## amorphous SiO2 with 4.1 F per nm², etch step (*O)2SiF2 + HCl(g) → (*O)SiClF2 + *OH (HCl breaking the Si-O back bond; once the site has reacted with 1 HF), at the Si that starts bonded to F at 1.56, F at 1.57, O at 1.60 and O at 1.60 Å, whose 1.60 Å bond breaks, 1.45 nm² cell
r²SCAN+rVV10 results
remark: one patch of a glass that a learned potential made; one site of one small amorphous model; the surface is metastable, as it has a lower form
zero-point correction to the activation barrier (from the adsorbed state): 0.02 eV
zero-point correction to the transition-state energy (relative to the separated reactants): 0.05 eV
zero-point correction to the adsorption energy before reaction: 0.03 eV
zero-point correction to the reaction energy (from the separated reactants to the product): 0.11 eV

## H/Ge(111) at a coverage of one H on every top-layer Ge atom, etch step (*Ge)SiH2(OH) + H2O(g) → *GeH + SiH2(OH)2(g) (H2O breaking the last Si-Ge back bond), in-plane cell area of 1.25 nm²
r²SCAN+rVV10 results
zero-point correction to the activation barrier (from the adsorbed state): 0.01 eV
zero-point correction to the transition-state energy (relative to the separated reactants): 0.09 eV
zero-point correction to the adsorption energy before reaction: 0.07 eV
zero-point correction to the reaction energy (from the separated reactants to the separated products): -0.01 eV